At the PBE level, cesium scandium molybdate in #164 (uniaxial strain ∥ [1-100]: -1%) shows an electron effective mass of 1.18 m_e.

According to revPBE, InSc<sub>2</sub>N<sub>3</sub> in #164 has an electron effective mass of 0.52 m_e.